Simulation summary

AlN(10-10), with one NH2 on each top Al and one H on each top N, band of the N-H stretch of weakly hydrogen-bonded NH bonded to three Al (one mode per cell) at the reacting site after the step N-H* + SiMe3(NMe2) → N-SiMe3* + HNMe2, 0.9 nm² cell | r2SCAN+rVV10 (remark: the product may have lower forms; rough for a hydrogen-bonded group) | fundamental frequency in the Morse oscillator model 3219 cm-1
Si(100)-(2×1), with one H on each dimer atom, SiH3(NSi2H6) adsorbed, 1.18 nm² cell | HSE06-D3(BJ)//r2SCAN+rVV10 (remark: not checked against measurements) | E$_{ads}$ of the molecule (negative = bound) -0.64 eV